* clean (010)-oriented NiSi surface (Pnma convention, b shorter than a and c), surface Ni atom (bonded to 4 Si, and to 2 C of the adsorbate; 0.2 Å above the adsorbate-free surface's top heavy atom) beside intact adsorbed acetylacetone (enol), coverage 0.89 × 10¹⁴ cm⁻²: PBEsol ΔSCF on r²SCAN+rVV10 geometries (remark: its lab check passed, but had no case like this; the thin slab distorts; the surface is metastable, as it has a lower form) XPS chemical shift of Ni 2p3/2 from the substrate component -0.67 eV